Simulation summary

## wurtzite AlN(0001) thin film sandwiched between RuAl(110) electrodes under short-circuit conditions, 8 cation layers, CsCl-type RuAl pseudomorphic to the film, single ferroelectric domain, abrupt junctions
r2SCAN+rVV10 results
remark: not checked against measurements; the electrode is strained by up to 6.2%; an electrode reconstructed
zero-field OOP polarization of the mid-film geometry (layered-hexagonal ref.): 136.2 μC/cm²
electric displacement field at the center of the film: 137.0 μC/cm²
relative change in out-of-plane lattice spacing from bulk to film center at the same in-plane lattice: 0.1 %

## a free-standing (100) film of 6 cation layers cut from polar orthorhombic (Pca21) ZrO2, polar axis c, with 1 × (O replaced by 2 Cl) on each face per 26 Å² cell
r2SCAN+rVV10 results
remark: not checked against measurements
projection of the mid-slab polar displacement onto its bulk direction, normalized by the bulk magnitude: 106 %
magnitude of the in-plane relative cation–anion displacement in the middle of the slab: 0.305 Å
out-of-plane polar displacement of cations relative to anions at the film centre (magnitude): 0.000 Å

## ordered Hf$_{0.5}$Zr$_{0.5}$O$_{2}$ (Pc, no. 7), Ga atom occupying a Hf lattice site (GaHf), N↑ − N↓ equivalent to 0 μB at q = -1 and 1 μB at q = -2
DD-r2SCAN results
remark: one charge is never the lowest (negative U); such values missed their lab check
vertical optical ionization energy, electron to the conduction band, initial charge state -2: 1.94 eV

## EI fragmentation Fe(CO)(NO) + e⁻ → [NO]⁺ + Fe(CO) + 2e⁻ (gas phase)
ωB97M-V//ωB97X-D3(BJ) results
remark: not checked against measurements; the double hybrid and the other functionals disagree; spin-contaminated; a ground state's spin is unsure
thermochemical reaction threshold ΔE(0 K): 11.64 eV

## Ni3In2S2 (R-3m), r2SCAN structure
r2SCAN + spin-orbit coupling results
mean Fermi velocity v$_{F}$: 4.08 ×10⁵ m/s

## the reaction CH3NC(CH3)(O)NCH3* → CH3NC(CH3)O* + CH3N* on Ru(10-11)
harmonic transition-state theory on r2SCAN+rVV10//rev-vdW-DF2 results
remark: the same calculation in rev-vdW-DF2 missed its lab check on barriers
log10 of the forward rate constant in s⁻¹ at 200 °C: 8.4
log10 of the forward rate constant in s⁻¹ at 300 °C: 9.3
log10 of the forward rate constant in s⁻¹ at 400 °C: 10.0
log10 of the reverse rate constant in s⁻¹ at 300 °C, per site at unit coverages: -4.7

## lanthanum-doped tetragonal ZrO$_{2}$ (P42/nmc) with a dopant cation fraction of 12.5%, compensating oxygen vacancies at a site fraction of 3.12% and the dopants filling neighboring cation planes one by one along the polar phase's c direction, Zr$_{28}$La$_{4}$O$_{62}$ cell at its equilibrium lattice parameters
DFT-LDA results
remark: not checked against measurements; the tetragonal cell is distorted, and is tetragonal only on average
minimum pseudocubic lattice parameter: 5.101 Å
intermediate pseudocubic lattice constant: 5.126 Å
maximum pseudocubic lattice parameter: 5.155 Å

## titanium disilicide (Cmcm, no. 63)
r²SCAN results
remark: not checked against measurements
Schottky defect formation energy per formula unit, non-interacting defects: 2.70 eV
energy to form two complementary antisites, unbound and far apart: 5.07 eV
E$_{f}$(V_Ti + Ti_i) at infinite separation: 6.81 eV
E$_{f}$(V_Si + Si_i) at infinite separation: 5.16 eV

## antipolar orthorhombic ZrO$_{2}$ (space group Pbca) in which lanthanum and cerium substitute for 6.25% and 3.12% of the cations, respectively, and 1.56% of the oxygen sites are left empty to compensate, 0 GPa, Zr$_{29}$La$_{2}$CeO$_{63}$ quasirandom supercell, single configuration
r²SCAN results
remark: not checked against measurements
minimum pseudocubic lattice parameter: 5.090 Å
intermediate pseudocubic lattice constant: 5.165 Å
maximum pseudocubic lattice parameter: 5.303 Å

## GeH(SiH$_{3}$)$_{2}$-H + CH3CO3H reaction in water (Ge-H bond oxidation, SiGe cluster model), microsolvated by 3 additional waters, 1 mol/L etchant, concerted oxidation
ωB97M-V/SMD//B3LYP-D4 results
remark: this method missed its lab check; probably too high, as this functional overestimates saddles with a long O-O bond
ΔG‡ vs separated reactants (Ge–O and H–O formation, Ge–H and O–O cleavage, transfer of 2 H, 25 °C): 131.8 kJ mol⁻¹

## P21/c monoclinic phase of Hf$_{0.5}$Zr$_{0.5}$O$_{2}$ with Mg dopants on 3.12% of cation sites and W co-dopants on 3.12%, 0 GPa, Hf$_{15}$Zr$_{15}$MgWO$_{64}$ quasirandom supercell, single configuration
GGA-PBEsol results
remark: not checked against measurements
minimum pseudocubic lattice parameter: 5.105 Å
intermediate pseudocubic lattice constant: 5.182 Å
maximum pseudocubic lattice parameter: 5.275 Å

## c-diindium trioxide, N-vacancy pair (NO–VO), lowest-energy configuration for each charge state
DD-r2SCAN results
remark: not checked against measurements
algebraically smallest eigenvalue of P$_{ij}$, the elastic dipole tensor, in the +1 charge state with E$_{F}$ at the valence-band edge (positive if the crystal expands): 2.7 eV
P$_{2}$ (principal elastic dipole components ordered P$_{1}$ ≤ P$_{2}$ ≤ P$_{3}$, positive = expansive), q = +1, E$_{F}$ = E$_{VBM}$: 4.7 eV
P$_{max}$(q = +1, E$_{F}$ = E$_{VBM}$), largest eigenvalue of the elastic dipole tensor (positive = expansion): 7.0 eV

## H atom transfer from adsorbed CH$_{3}$C(CH)C(CH$_{2}$)CH$_{2}$ to the Al-terminated RuAl(100) surface, leaving CH$_{3}$C(C)C(CH$_{2}$)CH$_{2}$*
rev-vdW-DF2 results
remark: this method missed its lab check
reaction barrier measured from the adsorbed reactant: 1.49 eV

## wurtzite AlN (P63mc), Re on Al's site, charge 0, atom: Al with 4 N at 1.89 to 1.95 Å, 4.5 Å from the defect
r²SCAN results
ground-state Bader charge of Al: 2.40 e
Bader charge difference Δq of Al (defective minus pristine crystal): 0.00 e

## tetragonal strontium titanium trioxide (I4/mcm, no. 140), vacancy-H pair ($\mathrm{Va_{Sr}}$–$\mathrm{H_{i}}$), charge 0, spin 1/2, about C1 symmetry, nucleus: O with 2 Ti at 1.88 to 1.98 Å and 3 Sr at 2.70 to 2.78 Å, 2.76 Å from the atom with the most spin
r2SCAN on HSE06 geometries results
remark: this charge is never the stable one; some of the distortion may be the host's own
net unpaired spin inside the atomic Voronoi polyhedron: 0.056 electrons

## bare TiN (100) substrate, surface Ti atom (bonded to 5 N, and to N of the adsorbate; 0.1 Å below the adsorbate-free surface's top heavy atom) beside intact adsorbed aniline, adsorption density 0.86 nm⁻²
r2SCAN ΔSCF on r2SCAN+rVV10 geometries results
remark: its lab check passed, but had no case like this
ΔE$_{B}$(Ti 2p3/2) relative to the substrate line: 0.10 eV
initial-state contribution to the substrate-referenced titanium 2p3/2 binding-energy shift: 0.18 eV
final-state (screening) contribution to the Ti 2p3/2 binding energy shift from the substrate line: -0.08 eV

## F atom elimination from IrF$_{4}$ upon gas-phase electron capture to leave the IrF$_{3}$⁻ anion
PBE0-D3(BJ)//ωB97X-D3(BJ) results
remark: not checked against measurements; a ground state's spin is unsure
thermochemical reaction threshold ΔE(0 K): 1.03 eV

## monoclinic hafnium(IV) oxide, H-N pair ($\mathrm{H_{i}}$–$\mathrm{N_{i}}$), total spin moment of 1 μB in the +1 charge state and 0 μB in the 0 charge state, with a metastable structure in the +1 charge state
HSE results
remark: one charge is never the lowest (negative U); the host also self-traps holes; such barriers missed their lab check, and real ones can be far lower
classical hole trapping barrier from configuration-coordinate potential energy curves, defect charge 0 before capture: 0.00 eV
Marcus-theory energy barrier to hole capture, initial charge 0: 0.01 eV

## amorphous form of InGaZnO$_{4}$, Ga atom (bonded to 4 O; 2.29 Å from the defect) at an O vacancy (charge +2; the missing O was bonded to 2 Ga and 1 Zn; nearest metals Ga at 2.3 Å, Zn at 2.4 Å, Ga at 2.4 Å, Ga at 3.1 Å and In at 3.5 Å)
r²SCAN results
remark: not checked against measurements; a learned potential made the glass; without the cell's charged background, about 0.2 eV higher per unit of positive charge; with the core hole its sign may differ
initial-state Ga 1s binding energy relative to the average for gallium in the defect-free film: 0.37 eV
initial-state Ga 1s core-level binding energy shift relative to the same atom in the defect-free structure: 0.48 eV

## clean c-TaN(100) with a distorted structure, reacted NF3 (split into N (on Ta) and 3 × F (on Ta)), adsorption density 0.65 nm⁻²
r2SCAN on r2SCAN+rVV10 geometries results
remark: the thin slab distorts; the surface is metastable, as it has a lower form; other products may be lower
work function with the adsorbate present: 4.23 eV

## an O vacancy near the interface of amorphous Al2O3 on amorphous InGa3Zn2O8, 1.2 Å into the amorphous Al2O3 from interface 1, at a site bonded to 2 Al + 1 Ga
HSE results
remark: one site in one model; a metastable level; includes a wider rearrangement of the stack; not converged with the cell's size; this method missed its lab check
E$_{t}$ − E$_{v}$ (+1/0), a-InGa$_{3}$Zn$_{2}$O$_{8}$: 2.69 eV
E$_{CBM}$(a-InGa$_{3}$Zn$_{2}$O$_{8}$) − ε(+1/0): 0.17 eV
E$_{t}$ − E$_{v}$ (+1/0), a-Al$_{2}$O$_{3}$: 2.41 eV
E$_{CBM}$(a-Al$_{2}$O$_{3}$) − ε(+1/0): 3.03 eV

## amorphous oxide with a metal composition of In:Ga:Zn = 4:2:3, In atom (bonded to 5 O; 3.76 Å from the defect) at an O vacancy holding two H (charge +2; as one H on metal and a hydroxyl; the missing O was bonded to 4 In; nearest metals In at 2.1 Å, In at 2.3 Å, In at 2.6 Å, In at 2.6 Å and In at 3.3 Å)
HSE06 on r2SCAN geometries results
remark: such values missed their lab check, which had only other elements; a learned potential made the glass
¹¹⁵In quadrupolar coupling constant C_Q: -272 MHz

## zirconium disilicide (Cmcm, no. 63), (1 1 1) slab, outer planes as cut: Si/Zr/Zr/Si at depths of 0.0/0.1/0.9/1.0 Å, axes: 3.7 × 14.8 × 3.7 Å
r2SCAN+rVV10//rev-vdW-DF2 results
remark: not checked against measurements
vacuum work function: 3.98 eV
measured: ZrSi2 (Cmcm): work function 3.9 eV

## the gas-phase ion-pair formation e⁻ + VCl → V⁺ + Cl⁻ + e⁻
r2SCAN-D4//ωB97X-D3(BJ) results
remark: not checked against measurements
thermochemical reaction threshold ΔE(0 K): 7.74 eV